Computed values

Q: What does LAK on r2SCAN geometries give for an O atom (bonded to 1 In and 2 Ga; 3.69 Å from the defect) at interstitial H (charge -1; as a hydroxyl; nearest metals Ga at 2.4 Å, Ga at 2.5 Å, Ga at 2.7 Å, Ga at 2.8 Å and In at 3.2 Å) in indium gallium oxide (amorphous, 1 In per 2 Ga) (remark: such values missed their lab check; a learned potential made the glass; it may ionize in a larger cell; metals trap two of the electrons, and in HSE06 such forms are almost never as stable as charge +1)?
A: The ¹⁷O C_Q is 5.31 MHz.

Task: estimate the r2SCAN result for an O atom (bonded to 3 Ga; 2.58 Å from the defect) at an O vacancy holding one H (charge +1; as H on metal; the missing O was bonded to 1 In and 3 Ga; nearest metals Ga at 1.9 Å, Ga at 2.1 Å, Ga at 2.5 Å, In at 2.5 Å and Ga at 3.2 Å) in amorphous In-Ga-Zn oxide (In:Ga:Zn = 1:4:1) (remark: such values missed their lab check; a learned potential made the glass).
Answer: ¹⁷O C_Q 5.34 MHz and electric field gradient asymmetry parameter 0.12

Task: estimate the r2SCAN result for an O atom (bonded to 3 Ga; 2.55 Å from the defect) at interstitial H (charge +1; as a hydroxyl; nearest metals Ga at 2.4 Å, Ga at 2.5 Å, Ga at 2.6 Å, Ga at 3.0 Å and Ga at 3.4 Å) in amorphous In-Ga oxide (In:Ga = 1:5) (remark: such values missed their lab check; a learned potential made the glass).
Answer: ¹⁷O C_Q 3.71 MHz and electric field gradient asymmetry parameter 0.75

Q: What does HSE06 on r2SCAN geometries give for an O atom (bonded to 3 Ga; to 4 Ga without the defect; 3.97 Å from the defect) at interstitial H (charge +1; as a hydroxyl; nearest metals Ga at 2.4 Å, Ga at 2.5 Å, Ga at 2.7 Å, Ga at 3.0 Å and Ga at 3.5 Å) in non-crystalline Ga2O3 (remark: such values missed their lab check; a learned potential made the glass; includes a lasting rearrangement of the glass)?
A: The ¹⁷O C_Q is 5.46 MHz.